Calculated properties

Q: What does r2SCAN give for Be3In2O4 [P4_2/nnm]?
A: The net magnetic moment is 0.00 μB per atom.

Task: estimate the LAK result for Ba4P4Si [P-43n].
Answer: net magnetic moment 0.00 μB per atom

Q: What does PBEsol give for CdPo [Pnnm]?
A: The net magnetic moment is 0.00 μB per atom.

Q: What does r²SCAN+U give for Ni2Ge3O8 [R-3m]?
A: The net magnetic moment is 0.00 μB per atom.

Q: What does r²SCAN+rVV10 give for S4WZn [I222]?
A: The net magnetic moment is 0.00 μB per atom.

Q: What does r2SCAN give for As4Ba4Ti [P-43n]?
A: The net magnetic moment is 0.00 μB per atom.

Task: estimate the r²SCAN+U result for CuMnAsO4 [Cmcm].
Answer: net magnetic moment 0.00 μB per atom

Task: estimate the HSE06 result for CoNi3O4 [Cmmm].
Answer: net magnetic moment 0.12 μB per atom

Q: What does r2SCAN give for Au2RuO3 [P6/mmm]?
A: The net magnetic moment is 0.00 μB per atom.

Q: What does r²SCAN+rVV10 give for BeBi2Sn [P4/nmm]?
A: The net magnetic moment is 0.00 μB per atom.

Q: What does HSE06 give for K2O8V3 fresnoite?
A: The net magnetic moment is 0.08 μB per atom.

Task: estimate the r2SCAN result for BCa10Cr6O26 [P-1].
Answer: net magnetic moment 0.16 μB per atom